DFT results

crystal; symmetry; case; observed; theory; remark; result
Hg3Zn5S5Se3; P3m1; +2.4% biaxial strain in the (0001) plane, other dimensions held; -; DFT (r2SCAN); without LO-TO splitting; highest Γ-point phonon frequency 318 cm^-1
CaAs2O6; C2/m; -; -; DFT (PBEsol); -; "D_calc 3.553 g/cm³; b-axis lattice constant 3.871 Å; average nearest-neighbor distance at the 5-coordinate As site 1.822 Å"
NaO2F2; C2/m; -; -; DFT (LDA); -; volume 11.5 Å³/atom
Y3NiIn2Al3; P-62m; -; -; vdW-DF-cx; -; electronic density of states near the Fermi level (within about 0.2 eV) 0.356 states/eV per atom
AlBNP; Pmc2_1; -; -; DFT (r2SCAN); without LO-TO splitting; highest Γ-point phonon frequency 883 cm^-1
ordered BeZnS0.5Te1.5; Pm; -; -; M06-SX; -; computed bandgap energy 2.11 eV
LaTaO4; Cmc21; -; -; MS2; doubtful: it includes the strain energy of another functional's geometry; ΔEf -3.39 eV per atom
ordered AlP0.5As0.25Sb0.25; I-4; -; -; hybrid DFT (HSE06); -; highest Gamma-point phonon wavenumber of the calculated cell 426.3 cm^-1
Ga6ScAlO12; R-3; -; -; DFT (r2SCAN); -; static dielectric constant ε0 20.9
MgAl; Pm-3m; -; MgAl (phase not stated): band gap 0 eV (metallic, no gap); AM05; -; computed bandgap energy 0.00 eV
NdSF; Cmme; -; -; DFT (r2SCAN); -; highest spin magnetic moment among all atomic sites 2.710 Bohr magnetons
YLuO4; C2/m; -; -; DFT (PBEsol); doubtful; effective mass of electrons 3.01 m_0
MgZnPbSnSe4; P2/m; -; -; DFT (r2SCAN); -; volume 24.0 Å³/atom
Nb2Mo4IrGa; Pm; -; -; DFT (PBEsol); -; computed bandgap energy 0.00 eV
NaGaAs; C2/m; pressurized to 6 GPa; -; BLYP+D3(BJ); -; computed bandgap energy 0.40 eV
Al5N2P2As; Imm2; -; -; MACE-MPA-0 (machine-learned potential); doubtful: it relaxed to a cell whose proportions differ from the given one's by over 8%; "shear modulus (VRH average) 39.58 GPa; Young's modulus (Voigt–Reuss–Hill average) 105.6 GPa; Voigt-Reuss-Hill Poisson ratio ν_VRH 0.334; empirically estimated Vickers hardness 5.977 GPa; polycrystalline longitudinal sound velocity 7.233 km s⁻¹; shear sound speed (polycrystalline) 3.609 km s⁻¹"
ordered Cs0.25Rb0.25K0.5CdAs; C2/m; -; -; hybrid DFT (HSE06); -; computed bandgap energy 0.50 eV
hafnon (hafnium(IV) silicate); -; biaxial ε∥ = +2%, (001) plane; unstrained HfSiO4 (phase not stated): electronic permittivity 3.8; DFT (r2SCAN); -; "frequency of the lowest Γ-point optical mode (negative values denote imaginary frequencies) 154.3 cm^-1; average electronic part of the relative permittivity 3.689; long-wavelength index of refraction (isotropic average) 1.921; birefringence n∥ − n⊥ relative to the optic axis 0.066"
Ba2RuAlO6; Fm-3m; strained +4.5% in shear between [110] and [001]; -; rev-vdW-DF2; not the ground state; "electronic density of states near the Fermi level (within about 0.2 eV) 0.249 states/eV per atom; spin polarisation near the Fermi level 45.00 %; highest spin magnetic moment among all atomic sites 1.707 Bohr magnetons"
ordered Si0.5Sn0.5; I2_12_12_1; -; -; DFT (PBEsol); -; bulk modulus B0 62 GPa
GaAl3P3N; Amm2; -; -; DFT (PBEsol); -; bulk modulus B0 94 GPa
Ba2BN2I; R-3m; -; -; DFT (PBEsol); -; bulk modulus B0 41 GPa
LaIr3Pt2; P6/mmm; -; -; MACE-MPA-0 (machine-learned potential); without LO-TO splitting; highest Γ-point phonon frequency 181 cm^-1
LaCuSi; P6_3/mmc; -4.5% strain applied along the [11-20] axis; -; r²SCAN+SOC; -; computed bandgap energy 0.00 eV
PbZrO3 (lead(II) zirconate); Cm; -; -; DFT (r2SCAN); -; ΔEf -2.71 eV per atom
K4H3Br; Pmmm; -; -; PET-MAD-S 1.6 (machine-learned potential); -; bulk modulus B0 15 GPa
BaBe2P2; I4/mmm; -; -; DFT (PBEsol); -; ΔEf -0.76 eV per atom
PbO2; I4/m; -; PbO2 (P42/mnm): formation enthalpy -276.65 kJ/mol (298 K); DFT (PBEsol); -; ΔEf -0.83 eV per atom
AgCd2InSe4; I-42m; -; -; PET-OMAD-S (machine-learned potential); -; volume 27.7 Å³/atom
TiZr5C3; R3; -; -; DFT (LDA); doubtful: it includes the strain energy of another functional's geometry; ΔEf -0.60 eV per atom
CoNi7; Fm-3m; -; -; TM; doubtful; electronic density of states near the Fermi level (within about 0.2 eV) 1.234 states/eV per atom
MgCu; P4/mmm; -; -; r²SCAN-L; -; computed bandgap energy 0.00 eV